Calculated properties

compound & symmetry & system & theory & remark & formation energy [eV] \\
\hline
GaAlB$_4$N$_6$ & #8 & neutral N vacancy ($\mathrm{V_{N}}$) (site 6 of 6), 36-atom supercell, elemental reference states & PBE & doubtful & 4.7 \\